crystal & case & theory & Ta-Ta distance [Å] & shortest Ta-F distance [Å] \\
\hline
gaseous [TaF5]2 & name: tantalum pentafluoride dimer & ωB97X-D3(BJ) & 3.393 & 1.840 \\